{"compound": "Rh12ZnB6", "space_group": "Im-3", "method": "DFT-r2SCAN", "magnetic moment per atom [μB/atom]": 0.09}
{"compound": "Mn2Ru(CN)6", "space_group": "P-31m", "method": "DFT-r2SCAN", "magnetic moment per atom [μB/atom]": 0.00}
{"compound": "Ni3Rh2Pt3", "space_group": "Immm", "method": "DFT-r2SCAN", "magnetic moment per atom [μB/atom]": 0.71}
{"compound": "NiCo3O8", "space_group": "Cmc2_1", "method": "r2SCAN+U", "magnetic moment per atom [μB/atom]": 0.00}
{"compound": "KCeCu2P2", "space_group": "P-3m1", "method": "DFT-r2SCAN", "magnetic moment per atom [μB/atom]": 0.17}
{"compound": "La2Rh4SbAs3", "space_group": "P-4m2", "method": "DFT-r2SCAN", "magnetic moment per atom [μB/atom]": 0.09}
{"compound": "Fe3Si", "space_group": "Immm", "measured": "Fe3Si (D0_3, Fm-3m): saturation moment per atom 1.15 μB (polycrystal, 300 K, MPMS magnetometry)", "method": "DFT-r2SCAN", "magnetic moment per atom [μB/atom]": 1.82}
{"compound": "NpNi", "space_group": "Fd-3m", "method": "DFT-r2SCAN", "magnetic moment per atom [μB/atom]": 0.00}
{"compound": "NaAgPuBr6", "space_group": "P-31c", "method": "r2SCAN+rVV10", "magnetic moment per atom [μB/atom]": 0.44}
{"compound": "CaTiV(PO4)3", "space_group": "Cc", "method": "r2SCAN+U", "magnetic moment per atom [μB/atom]": 0.11}
{"compound": "YCrFeSi2", "space_group": "I-4m2", "method": "DFT-r2SCAN", "magnetic moment per atom [μB/atom]": 0.00}
{"compound": "CsZnVP6O18", "space_group": "P1", "method": "r2SCAN+U", "magnetic moment per atom [μB/atom]": 0.07}